{"compound": "Cr₂Mo₄O₉", "space_group": "Pbcn, No. 60", "method": "r²SCAN+U", "largest atomic moment [μB]": 2.45, "magnetisation [T]": 0.00, "lead of parallel spins over the best other order [meV per magnetic atom]": -109}
{"compound": "Li₂Y₂Ge₂Mo₉O₂₄", "space_group": "P3m1, No. 156", "method": "r²SCAN+rVV10", "remark": "the magnetic order is undecided", "largest atomic moment [μB]": 0.13, "magnetisation [T]": 0.00, "size of the spin polarisation at Fermi level [%]": 97, "lead of parallel spins over the best other order [meV per magnetic atom]": 1}
{"compound": "ludwigite-type NiCoFeO₂(BO₃)", "method": "r²SCAN+U", "remark": "the magnetic order is undecided", "largest atomic moment [μB]": 3.97, "magnetisation [T]": 0.41, "lead of parallel spins over the best other order [meV per magnetic atom]": -41}
{"compound": "NiMoO₃", "space_group": "P6₃22, No. 182", "method": "r²SCAN+U", "largest atomic moment [μB]": 1.62, "magnetisation [T]": 0.00, "size of the spin polarisation at Fermi level [%]": 100, "lead of parallel spins over the best other order [meV per magnetic atom]": -45}